Computed values

Compound & Space group & Case & Theory & Remark & Result \\
\hline
the aqueous reaction Si(OH)2(CH3)(OSiH3) + H3PO4 → CH4 + Si(OH)2(OSiH3)(OP(O)(OH)2) & - & undissociated molecules at 1 mol/L in pure water, no explicit solvent & r²SCAN-D4/SMD//B3LYP-D4 & checked against only a few measurements & Gibbs energy of reaction at 25 °C -93.6 kJ/mol \\
HF-modified H-Si(111) (originally one H on each top Si, 2.6 HF/nm² added) & - & recoil ejection of F from the surface, kick along the outward normal to the F atom, which has 1 F-Si bond to the surface and is outermost, 1.15 nm² cell at 0 K, one trajectory after a recoil of 4.881 eV, the departing fragment being the kicked atoms with any ligands that hung on them, less any that have broken away & r²SCAN molecular dynamics & - & force pulling the departing fragment back (at 7.88 fs) 3.06 eV/Å; force pulling the departing fragment back (at 16.75 fs) 4.00 eV/Å; force pulling the departing fragment back (at 33.25 fs) 3.08 eV/Å; force pulling the departing fragment back (at 55.75 fs) 2.98 eV/Å; force pulling the departing fragment back (at 142.75 fs) 1.82 eV/Å \\
rutile SnO2 & P42/mnm, no. 136 & Ga_Sn-Ga_Sn associate, charge -1, spin 1/2, about Cs symmetry, nucleus: Sn with 6 O at 2.06 to 2.09 Å, 4.76 Å from the atom with the most spin, mean of 2 alike & hybrid DFT (HSE06) & the isotropic part lacks core polarization & principal ¹¹⁹Sn hyperfine value (smallest in size) 9.32 MHz; principal ¹¹⁹Sn hyperfine value (middle in size) 12.1 MHz; principal ¹¹⁹Sn hyperfine value (largest in size) 12.2 MHz \\
amorphous In-Ga-Zn oxide (In:Ga:Zn = 1:1:2) & - & O atom (bonded to 1 Ga and 3 Zn; 3.06 Å from the defect) at interstitial H (charge -1; as a hydroxyl; nearest metals Zn at 2.4 Å, Zn at 2.4 Å, Zn at 2.5 Å, Zn at 2.8 Å and In at 2.9 Å) & HSE06 on r²SCAN geometries & such values missed their lab check; a learned potential made the glass; it may ionize in a larger cell; metals trap two of the electrons, and in HSE06 such forms are almost never as stable as charge +1; includes a lasting rearrangement of the glass & quadrupole coupling C_Q of ¹⁷O -1.36 MHz \\
bare, unpassivated (-111) surface of the monoclinic polymorph of ZrO2 & - & surface Zr atom (bonded to 6 O, and to Cl of the adsorbate; 1.3 Å below the adsorbate-free surface's top heavy atom; one of 3 alike) beside reacted SiMe2Cl2 (split into C2H6ClSi (on O and Zr) and Cl (on Zr)), coverage 0.75 per nm² & PBEsol ΔSCF on r²SCAN+rVV10 geometries & its lab check passed, but had no case like this; its calibration, in a metal, may not carry over; other products may be lower; less sure for a transition metal in a compound & core-level Zr 3d5/2 binding energy (from the vacuum level of the adsorbate-free surface, calibrated to one measured line) 186.49 eV \\
a-GaZnO (Ga:Zn = 5:1) & - & O atom (bonded to 3 Ga and 1 Zn; to 3 Ga without the defect; 2.86 Å from the defect) at an O vacancy holding two H (charge 0; as two H on metals; the missing O was bonded to 3 Ga; nearest metals Ga at 1.9 Å, Ga at 2.1 Å, Ga at 2.6 Å, Ga at 3.0 Å and Ga at 3.4 Å) & DFT (r2SCAN) & such values missed their lab check; a learned potential made the glass & quadrupole coupling C_Q of ¹⁷O -3.51 MHz; field-gradient asymmetry η 0.41 \\
α-Al2O3 & R-3c, no. 167 & point defect Ca_Al, charge 0, spin 1/2, about C1 symmetry, nucleus: Al with 6 O at 1.84 to 2.00 Å, 1.87 Å from the atom with the most spin & hybrid DFT (HSE06) & the isotropic part lacks core polarization & isotropic ²⁷Al hyperfine coupling a -11.5 MHz; axial ²⁷Al hyperfine coupling b (A∥ = a + 2b) 0.95 MHz \\
a-InZnO (In:Zn = 1:3) & - & O atom (bonded to 2 In and 1 Zn; 3.46 Å from the defect) at an O vacancy holding two H (charge +2; as one H on metal and a hydroxyl; the missing O was bonded to 3 In and 1 Zn; nearest metals Zn at 1.7 Å, In at 2.0 Å, In at 2.6 Å, In at 3.0 Å and In at 3.6 Å) & HSE06 on r²SCAN geometries & such values missed their lab check; a learned potential made the glass & quadrupole coupling C_Q of ¹⁷O 4.91 MHz \\